According to HISS, PdAl (space group P213) has a mean density of states in a window of roughly ±0.4 eV centred on EF of 0.222 states/eV per atom.
According to LDA, a 2D sheet of HfNbS2Te2 (space group P2/m, monoclinic) (2 layers) has a vacuum work function of 4.99 eV.
According to optB88-vdW, the (110) surface of ScZr3Cu4 (space group P4/mmm) (6.8 Å film) (remark: doubtful: it includes the strain energy of another functional's geometry) has a γ_surf of 1.65 J/m².
According to BEEF-vdW, the (100) surface of TiCoAl (space group I4mm) (8.5 Å film) has a vacuum work function of 4.08 eV.
At the r2SCAN level, a neutral Cl interstitial in RbMgBiCl6 (space group P312) (27-atom cell) shows a maximum host-atom displacement of 0.571 Å.
At the PBEsol level, the (100) surface of Mn2CoAl2B2 (space group Cmmm) (5.7 Å film) (remark: doubtful: the cells may differ in a second way, such as a distortion that only some of them made, so their differences needn't come from the stated change) shows a vacuum work function of 4.14 eV.
According to PBEsol, an Al substitutional on Ir (AlIr) in Ba2IrO4 (space group I4/mmm, tetragonal) (1 in 5) has a substitutional energy of -6.24 eV.
According to PET-OMAD-S (machine-learned potential), SrCaNH (space group Imma, orthorhombic) has an isotropic aggregate VS of 3.892 km/s and a Debye temperature derived from elastic moduli of 490.7 K.
According to Hartree-Fock, CoMnO3 (space group R-3) has a max. atomic spin moment ms of 3.096 Bohr magnetons.
According to r²SCAN+rVV10, a Br substitutional on O (BrO) (next to 3 Ga) in IGZO (space group R3m, rhombohedral) (1 in 28) has a substitutional energy of 6.10 eV.
At the PBEsol level, a neutral K vacancy (14-fold site) in K2Li2SSe (space group P4mm) (24-atom cell) (remark: doubtful: the moment doesn't fit the electron count, so bands are partly filled on this k-mesh) shows a theoretical widest DOS gap near the Fermi level EF of 2.920 eV and a theoretical E_gap (HOMO-LUMO) of 0.000 eV.
According to SevenNet-l3i5 (machine-learned potential), a (0001)-oriented surface of La3Co3Bi (space group P63/m, hexagonal) (8.5 Å film) has a γ_surf of 0.71 J/m².
At the PET-MAD-S 1.6 (machine-learned potential) level, ZrHgS2 (space group R-3m, rhombohedral) (remark: without LO-TO splitting) shows an ω_max(Γ) of 343 1/cm.
According to TASK, the neutral Al vacancy (VAl) (site 2 of 4) in GaAl7P8 (space group P-42m, tetragonal) (64-atom cell) has a total spin moment per cell of 2.99 Bohr magnetons and a max. atomic spin moment ms of 0.320 Bohr magnetons.
At the HSE06 level, a (100)-oriented surface of Mg2Ru2P (space group P4/mbm, tetragonal) (9.0 Å film) shows a mean density of states in a window of roughly ±0.2 eV centred on EF of 0.185 states/eV per atom.
According to SG4, a P substitutional on S (PS) (site 1 of 3) in wurtz-stannite copper cadmium tin sulfide (1 in 16) (remark: doubtful: it includes the strain energy of another functional's geometry) has a substitutional energy of 1.16 eV.